Calculated properties

Be2AlAsSe2 (space group No. 44) by r²SCAN+rVV10 → net magnetization 0.0 μB per atom
CuScSe2 (space group No. 156) by GGA-PBEsol → net magnetization 0.0 μB per atom